Calculated properties

Q: What does DFT-r2SCAN give for LaRh3B2 [P6/mmm]?
A: The plasma energy is 5.2 eV, the root mean square Fermi speed is 0.53 ×10⁶ m/s, the coupling weighted logarithmic mean phonon energy is 15 meV, the coupling weighted root mean square phonon energy is 25 meV, the lambda times mean square phonon energy is 530 meV² and the phonon energy below which half of lambda lies is 12 meV.

Q: What does DFT-r2SCAN give for YbHg3 [P63/mmc, hexagonal]?
A: The mean phonon frequency (Yb) is 68 cm-1 and the mean phonon frequency (Hg) is 55 cm-1.

Q: What does HSE06 with spin–orbit coupling give for holes in AgPt2S4 [P2/m]?
A: The Seebeck coefficient at 600 K (doping 1e+18 per cm³) is 579 μV/K, the Seebeck coefficient at 600 K (doping 1e+19 per cm³) is 382 μV/K, the Seebeck coefficient at 600 K (doping 1e+20 per cm³) is 195 μV/K and the Seebeck coefficient at 600 K (doping 1e+21 per cm³) is 75 μV/K.

Q: What does DFT-r2SCAN give for TlPt2S3 [P-3m1, trigonal]?
A: The calculated least direct gap is 1.15 eV and the calculated band gap with spin-orbit coupling is 1.06 eV.